Computed values

| Formula | System | Functional | Remark | Result |
|---|---|---|---|---|
| MgCp2 adsorbed on hydroxylated bixbyite In2O3(111), with 3.4 bridging OH per nm² | adsorbed without dissociation, 0.56/nm² | rev-vdW-DF2//r2SCAN+rVV10 | not checked against measurements; partly dissociated, with a bond stretched by over 18%; a bond of the surface opens | E_slab+ads − E_slab − E_ads,free -1.15 eV |
| rock salt tantalum(IV) carbide | Li at the Ta position (Li_Ta) | RPBE | not checked against measurements | Ω_rel -1.8 Å³; strain derivative of the formation energy under tensile biaxial strain in the (001) plane 58 meV/%; strain coefficient of the formation energy for uniaxial stress along [100], tension positive 25 meV/% |
| silanol-terminated SiO₂(101) in the α-cristobalite structure, α_OH = 4.9 OH/nm² (single silanols only) | reaction O-SiMe(OMe)2* + O3 → O-Si(OMe)2(OOOMe)* (oxidant's insertion; following O-H* + SiMe(OMe)3 → O-SiMe(OMe)2* + MeOH; the grafted Si is bonded to one O of the surface), periodic surface cell, 1.63 nm² | transition-state theory on r2SCAN+rVV10 | not checked against measurements; a spin crossing wasn't calculated; one determinant describes ozone poorly; other bonds change too | log10 r (r in s⁻¹ per free site), from the gas phase at 1 Torr and 100 °C -7.2; log10 r (r in s⁻¹ per free site), from the gas phase at 1 Torr and 200 °C -5.4; log10 r (r in s⁻¹ per free site), from the gas phase at 1 Torr and 300 °C -4.1; log10 r (r in s⁻¹ per free site), from the gas phase at 1 Torr and 400 °C -3.2; log10 k (s⁻¹) for barrier crossing from the adsorbed state, 100 °C -0.4; log10 k (s⁻¹) for barrier crossing from the adsorbed state, 200 °C 2.1 |
| bare cubic TaN(100) | recoil ejection of Ta from the surface, outward normal impulse on the tantalum atom, bound to the surface via 5 nitrogen neighbors and recessed 0.35 Å from the highest atom, recoil energy 9.477 eV, one trajectory in a 0.77 nm² cell at 0 K | r2SCAN molecular dynamics | - | displacement of Ta along the outward surface normal after 204.48 fs 3.52 Å; displacement of Ta along the outward surface normal after 269.04 fs 4.01 Å |
| hydroxylated m-HfO₂(001) at a bridging OH coverage of 7.6 nm⁻² | surface Hf atom (bonded to 6 O, and to F of the adsorbate; 1.1 Å below the adsorbate-free surface's top heavy atom) beside intact adsorbed HF, adsorbate coverage of 0.95 per nm² | PBEsol ΔSCF on r2SCAN+rVV10 geometries | its lab check passed, but had no case like this; its calibration, in a metal, may not carry over; at best metastable, as a reacted form is lower; less sure for a transition metal in a compound | binding energy E_b of the hafnium 4f7/2 level with respect to the vacuum level of the surface without adsorbates (calibrated to one measured line) 21.22 eV |
| gaseous Ti(OMe)3 | name: trimethoxotitanium | binary-encounter-Bethe (BEB) theory on G0W0 levels//ωB97X-D3(BJ) | not checked against measurements | total EI cross section (50 eV) 17.4 Å²; total EI cross section (70 eV) 18.8 Å²; total EI cross section (100 eV) 18.7 Å²; total EI cross section (200 eV) 15.4 Å²; total EI cross section (500 eV) 9.35 Å²; total EI cross section (1000 eV) 5.74 Å² |
| amorphous phase of In-Ga-Zn-O with 5:1:3 cation stoichiometry | O atom (bonded to 2 In and 1 Ga; 2.54 Å from the defect) at interstitial H (charge +1; as a hydroxyl; nearest metals Ga at 2.5 Å, In at 2.6 Å, In at 2.6 Å, In at 2.9 Å and In at 3.1 Å) | r2SCAN meta-GGA | such values missed their lab check; a learned potential made the glass | nuclear quadrupole coupling constant C_Q of ¹⁷O 4.95 MHz; quadrupole asymmetry parameter η 0.36 |
| amorphous Ga-Zn oxide (Ga:Zn = 1:1) | Ga atom (bonded to 4 O; 3.40 Å from the defect) at interstitial H (charge -1; as H on metal; nearest metals Zn at 1.6 Å, Zn at 1.8 Å, Ga at 3.1 Å, Ga at 3.1 Å and Zn at 3.3 Å) | r2SCAN meta-GGA | not checked against measurements; a learned potential made the glass; usually not the lowest form at this charge; without the cell's charged background, about 0.2 eV higher per unit of positive charge; with the core hole its sign may differ | Ga 1s binding energy shift without final-state effects, relative to the Ga average in the defect-free film -0.40 eV; Ga 1s BE shift (initial state only, same atom, defective minus pristine) -0.08 eV |
| SiO₂ on (001)-oriented Si₀.₇₅Ge₀.₂₅ strained to match the silicon lattice | Ge atom (bonded to 3 Si at 2.39 to 2.72 Å and 1 Ge at 2.43 Å; 2.1 Å from the defect's centre; 7.7 Å into the Si0.75Ge0.25 from the other interface) at a Si vacancy (charge -2; 8.9 Å into the Si0.75Ge0.25 from the interface) in a stack | HSE06 ΔSCF | atoms' shifts narrowly missed their lab check; one small model of the interface; the alloy is an ordered stand-in | Ge 2p chemical shift relative to the same atom in the absence of the defect -0.99 eV |
| the reaction CH3CH2OH* → CH3CH2O* + H* on Mo(110) precovered with 2.7 CH2CHCH2 per nm² | 1.12 nm² cell | harmonic transition-state theory on optB88-vdW//rev-vdW-DF2 | the same calculation in rev-vdW-DF2 missed its lab check on clean surfaces' barriers; any barrier to entering the layer is left out | log10 of the reactive sticking coefficient at 300 °C, neglecting site blocking by the layer 0.0 |
| NH₃-facilitated water attack on cluster-modeled SiO₂ (Si(OSiH₃)₃-OH) with Si-O bond rupture in an aqueous medium | 3 additional explicit water molecules, 1 M etchant, associative mechanism | ωB97M-V/SMD//B3LYP-D4 | this method missed its lab check | electronic complexation energy (reactant complex minus separated reactants) -58.5 kJ mol⁻¹; E_el(TS1, Si-O formation) − E_el(separated reactants) -18.3 kJ mol⁻¹; electronic energy ΔE of the first intermediate (an adduct) with the separated reactants as zero -29.1 kJ mol⁻¹; electronic energy of the second transition state (hydrogen transfer) with respect to the isolated reactants -27.4 kJ mol⁻¹; E_el(INT2, adduct) − E_el(separated reactants) -53.0 kJ mol⁻¹; electronic energy of the hydrogen-transfer transition state (TS3) referenced to the infinitely separated reactants -15.1 kJ mol⁻¹ |
| Si (elemental silicon) | S-Ga pair (S_Si–Ga_Si), lowest-energy structure taken separately for each charge | DD-r2SCAN | - | lowest eigenvalue of the elastic dipole tensor in charge state +1, with the Fermi level at the VBM (positive for lattice expansion) 1.4 eV; middle eigenvalue of the elastic dipole tensor, charge state +1, E_F at the valence band maximum (positive for lattice expansion) 1.4 eV; highest principal component of the elastic dipole tensor, P_max (charge state +1, Fermi level at the valence band maximum, positive for expansion of the host) 2.0 eV |